formula, space group, system, functional, computed minimum direct band gap [eV], experiment
rhombohedral Mg₅Zn₃O₈, R3m, (0001)-plane biaxial strain: -1.5%, PBE+D3, 2.652, -
trigonal InAlN₂, P3m1, -, r2SCAN meta-GGA, 1.380, "Al0.5In0.5N (alloy, wurtzite, P63mc): optical gap = 2.56 eV (film, sputtered on sapphire, degenerate n-type 10^20-10^21 cm-3, Burstein-Moss shifted)"